First-principles data

When Sr3Au2In (P4/mmm) is calculated with DFT-r2SCAN, the worst-axis resistivity scaling figure of merit ρ_0 × λ is 30.5 ×10⁻¹⁶ Ω m².